Simulation summary

[HSE06] GaN (gallium nitride), migration of the Fe interstitial, path: the lowest for long-range travel within one plane, charge +1 (remark: a rival form or path lies close; a loosely converged saddle; not checked against measurements): migration volume (positive if pressure raises the barrier) = 2.2 Å³
[r2SCAN with semicore states] amorphous 1:3:2 indium-gallium-zinc oxide, O atom (bonded to 1 In, 1 Ga and 1 Zn at 1.86 to 2.13 Å), pristine, quenched model 6 (remark: such values missed their lab check; a learned potential made the glass; the sign means little, as η is near 1): quadrupole coupling C_Q of ¹⁷O = 4.38 MHz
[r2SCAN] HfZrO4 (HZO) in Pc, Y-Al pair (Y_Hf–Al_Hf), polar orthorhombic phase, alternating Hf/Zr (001) layers, charge state -2: Bader charge of O (one atom 1.2 Å from the defect's centre) = -1.40 e, Bader charge of O (one atom 1.4 Å from the defect's centre) = -1.43 e, Bader charge of O (one atom 2.3 Å from the defect's centre) = -1.39 e, Bader charge of O (mean over 2 atoms 2.8 Å from the defect's centre) = -1.36 e, Bader charge of Zr (one atom 2.9 Å from the defect's centre) = 2.65 e, Bader charge of O (mean over 2 atoms 2.9 Å from the defect's centre) = -1.40 e
[harmonic transition-state theory on rev-vdW-DF2] MoOCl3* → MoOCl2* + Cl* on Mo(110) already carrying 14.3 × 10¹⁴ Zn adatoms/cm², simulation cell of 1.12 nm² in the surface plane (remark: this method missed its lab check on clean surfaces' barriers; may be too fast, as any rise to the separated fragments isn't counted): log10 of the forward rate constant in s⁻¹ (200 °C) = 10.4, log10 of the forward rate constant in s⁻¹ (300 °C) = 10.8, log10 of the forward rate constant in s⁻¹ (400 °C) = 11.1, log10 of the reaction probability per collision from the gas (300 °C) = 0.0
[r2SCAN on r2SCAN+rVV10 geometries] a free-standing (010) film of 6 cation layers cut from polar orthorhombic (Pca21) ZrO2, polar axis c, 2×1 cell, bare, doped with 2 Y for Zr and 1 O vacancy per 54 Å² cell, dopants in the second cation layer (remark: not checked against measurements; the doped film is only metastable): solution energy (taking up bixbyite Y2O3 and giving off monoclinic ZrO2) = -0.009 eV per Y, change on doping in the vacuum-level step (face near the dopants minus far face) = 0.31 eV
[r2SCAN+rVV10] GaF3(01-12) slab at its fivefold-coordinated site, ligand transfer F* + BCl3 → Cl* + BFCl2, which hands Cl to a top Ga atom (originally bonded to 5 F; already with 2 Cl in place of as many F), lateral cell area of 2.01 nm² (remark: this method missed its lab check on barriers; a higher saddle may lie on the way; other bonds change too): activation barrier (from the adsorbed state) = 1.98 eV, overall barrier (largest rise from any state to a later one, desorption included) = 1.98 eV
[optB88-vdW on rev-vdW-DF2 geometries] bare θ-TaN(0001), ending in Ta, ordered monolayer of the thiol C12H26S (R-SH → RS* + ½ H2, R = dodecyl) (remark: not checked against measurements; the uncoated surface has a lower, rebuilt form; a small difference, which magnifies errors): reaction energy per added molecule (on going from 3.84 to 4.48 per nm², negative if favourable) = -4.4 eV, reaction energy per added molecule (on going from 4.48 to 5.38 per nm², negative if favourable) = -2.3 eV
[HSE06] InGaZnO4 (IGZO) in P2/m, W-Li pair (W_In–Li_Zn), Ga and Zn ordered in rows, charge 0, spin 1, on the In site with 6 O at a mean 2.19 Å, about C1 symmetry, nucleus: In with 6 O at 2.15 to 2.25 Å, 3.3 Å from the atom with the most spin (remark: sensitive to the k-mesh; the isotropic part lacks core polarization): principal ¹¹⁵In hyperfine value (smallest in size) = 288 MHz, principal ¹¹⁵In hyperfine value (middle in size) = 289 MHz, principal ¹¹⁵In hyperfine value (largest in size) = 298 MHz